Simulation summary

| crystal | theory | result |
|---|---|---|
| a-Ti0.33(Si,Ge)0.67/Si0.5Ge0.5 junction (sample 3) with one Ge atom of the amorphous film (site 3, next to 4 Ti and 2 Si) replaced by Ga | HSE06 with spin–orbit coupling | E_seg relative to the bulk -0.464 eV; change in n-type Schottky barrier height 0.135 eV |
| a-Co0.50Si0.50/Si (contact sample 3, dopant: P_Si, plane 3, site 1, NN: 4 Si) | r²SCAN (VASP, relaxed) | E_seg relative to the bulk -0.717 eV; change in n-type Schottky barrier height -0.662 eV; dopant-induced volume change ΔV -1.70 Å3 |
| phosphorus dopant replacing silicon at site 1 of atomic plane 3 (coordinated by 4 Si) at the interface between silicon and amorphous Ti0.50Si0.50, wide sample 1 | PET-MAD (a learned potential, unrelaxed) | E_seg relative to the bulk 0.0857 eV |
| a-Ti0.33(Si,Ge)0.67/Si0.5Ge0.5 junction (sample 3) with one Ge atom of the amorphous film (site 5, next to 3 Ti and 2 Si) replaced by Sn | r²SCAN (VASP, relaxed) | E_seg relative to the bulk -0.319 eV; change in n-type Schottky barrier height -0.0739 eV; dopant-induced volume change ΔV 2.86 Å3 |
| In for Si in the film (site 1, with 3 Ge and 2 Si as neighbours) at a contact of amorphous Ti0.50(Si,Ge)0.50 on Si0.5Ge0.5, sample 15 | PET-MAD (a learned potential, unrelaxed) | E_seg relative to the bulk 0.335 eV |
| S in a void of the film (site 1, with 2 Ti and 5 Si as neighbours) at a contact of amorphous Ti0.50Si0.50 on Si, wide sample 8 | PET-MAD (a learned potential, unrelaxed) | E_seg relative to the bulk 0.771 eV |
| sample 7 of the Si0.5Ge0.5/amorphous Ti0.50(Si,Ge)0.50 junction with Se in place of Si at film site 2 (neighboring atoms: 1 Ge and 3 Si) | PET-MAD (a learned potential, unrelaxed) | E_seg relative to the bulk -1.34 eV |
| B_Si at the a-Ti0.50(Si,Ge)0.50/Si0.5Ge0.5 contact (sample 13, plane 4, site 2, neighbours: 2 Ge, 2 Si) | r²SCAN (VASP, relaxed) | E_seg relative to the bulk -0.015 eV; change in n-type Schottky barrier height 0.471 eV; dopant-induced volume change ΔV -12.9 Å3 |
| Al_Si at the a-Ti0.50(Si,Ge)0.50/Si0.5Ge0.5 contact (sample 3, plane 2, site 2, neighbours: 2 Ge, 2 Si) | HSE06 with spin–orbit coupling | E_seg relative to the bulk -0.789 eV; change in n-type Schottky barrier height 0.197 eV |
| Al in a void of the film (site 1, with 1 Ti and 5 Ge as neighbours) at a contact of amorphous Ti0.50Ge0.50 on Ge, sample 3 | PET-MAD (a learned potential, unrelaxed) | E_seg relative to the bulk 0.671 eV |
| Se in a void of the film (site 3, with 2 Hf and 5 Si as neighbours) at a contact of amorphous Hf0.50Si0.50 on Si, sample 4 | HSE06 with spin–orbit coupling | E_seg relative to the bulk -0.677 eV; change in n-type Schottky barrier height -0.0448 eV |
| a-Mo0.33Si0.67/Si (contact sample 4, dopant: Sb_Si, plane 2, site 1, NN: 4 Si) | HSE06 with spin–orbit coupling | E_seg relative to the bulk -0.827 eV; change in n-type Schottky barrier height -0.381 eV |
| In-for-Si substitution in layer 1 of a-Ti0.50Si0.50/Si interface sample 11 (site 1, NN: 3 Ti + 3 Si) | HSE06 with spin–orbit coupling | E_seg relative to the bulk -1.65 eV; change in n-type Schottky barrier height 0.0503 eV |
| B for Si in the film (site 1, with 2 Ti and 4 Si as neighbours) at a contact of amorphous Ti0.50Si0.50 on Si, wide sample 4 | HSE06 with spin–orbit coupling | E_seg relative to the bulk -1.35 eV; change in n-type Schottky barrier height 0.00805 eV |
| S impurity occupying Ge site 2 in the amorphous Ni0.50Ge0.50 contact film on Ge (sample 3, neighbouring atoms: 2 Ni and 3 Ge) | HSE06 with spin–orbit coupling | E_seg relative to the bulk -2.16 eV; change in n-type Schottky barrier height -0.154 eV |
| As-for-Si substitution in layer 2 of a-Ti0.50Si0.50/Si interface sample 11 (site 1, NN: 1 Ti + 4 Si) | r²SCAN (VASP, relaxed) | E_seg relative to the bulk -0.449 eV; change in n-type Schottky barrier height -0.119 eV; dopant-induced volume change ΔV 4.04 Å3 |